gaseous MnCp(CO)(NCMe), name: (acetonitrile)(carbonyl)(cyclopentadienyl)manganese by r²SCAN-D4//ωB97X-D3(BJ) (remark: not checked against measurements; a ground state's spin is unsure) => vertical detachment energy of the isomerized anion 1.83 eV